Calculated properties

orthorhombic W3N8 in Cmmm, #65
functional: DFT-PBE
density of states within about 0.4 eV of the Fermi level: 0.781 states/eV per atom

monoclinic BiSbSe3 in C2/m, #12
functional: PBE+D3(BJ)
density: 7.032 g/cm³
mean distance to the nearest neighbour: 2.727 Å
lattice constant a: 14.62 Å
lattice constant b: 4.009 Å
lattice constant c: 9.173 Å
β of the conventional cell: 94.23 °

BaSrCu2O4 in Amm2
functional: DFT-PBE
lattice constant a: 4.056 Å
lattice constant b: 3.857 Å
lattice constant c: 16.45 Å
density: 5.370 g/cm³
mean distance to the nearest neighbour: 2.073 Å

orthorhombic Pb2HfZrO6 in Pmm2, #25
functional: DFT-PBEsol
remark: without LO-TO splitting
top optical phonon: 725 cm⁻¹